ZrTi2NiSi4 in Pm, neutral missing Zr atom, supercell size: 32 atoms, reference: pure elements by SevenNet-0 (machine-learned potential) -> formation energy 2.9 eV
RhCu2Al3 (11-20) in P-3m1, thickness t = 4.2 Å by r2SCAN -> surface energy 1.5 J/m2
LaYFe2CSi2 in Cm by LDA -> calculated band gap 0.0 eV
KSbP2O8 in R-3, As substituting for O (4-fold site), 1 in 32 by PBEsol -> substitution energy 5.9 eV
RuNi2Cu in R3m by HSE06 -> calculated band gap 0.0 eV
Pb3SnS4 in Pmn21, neutral Pb vacancy (site 1 of 2), 32-atom cell by GW (G0W0@r2SCAN) -> calculated widest gap near the Fermi level 0.589 eV, calculated gap between filled and empty levels 0.589 eV
CaAgTaS4 in Cmcm, Sb replacing Ca, 1 in every 4 substituted by HSE06 (remark: doubtful: a hybrid seldom loses a moment, so this one has probably kept a false state from its start) -> calculated widest gap near the Fermi level 1.877 eV, calculated gap between filled and empty levels 0.000 eV, net spin moment of the cell 0.000 μB, largest spin moment on one atom 0.000 μB
IrRhZnAl in F-43m by PBEsol -> formation energy -0.7 eV/atom
fluorite-type CoSi2, Cd replacing Si, 25% Cd doping by TPSS -> density of states within about 0.4 eV of the Fermi level 0.586 states/eV per atom
TiIrGe in P-6m2 by PBEsol -> bulk modulus 212 GPa
Co8Fe3Ru3Ni2 in Fmm2 by SOGGA (remark: doubtful: it includes the strain energy of another functional's geometry) -> energy of mixing from Co4Fe3Ni and Co4Ru3Ni in the P-4m2 structure 26.29 meV/atom
MgZr3Ir2NiAlGa in Pm by SevenNet-0 (machine-learned potential) -> volume 18 Å³/atom
Ag2Zn2Sn in P4/mbm, (100) surface, 7.8 Å film by r2SCAN (remark: doubtful) -> density of states within about 0.2 eV of the Fermi level 0.322 states/eV per atom
In2Se, slab cut parallel to the (001) plane, ~9 Å thick, outermost In replaced by Tl by HSE12s -> calculated band gap 0.0 eV
Ti2Co3NiGe4 in C222 by PBEsol -> calculated band gap 0.0 eV
SiN2 in Pa-3, Cl substituting for N, 1 in 16 by evGW0@r2SCAN -> calculated widest gap near the Fermi level 4.409 eV, calculated gap between filled and empty levels 4.409 eV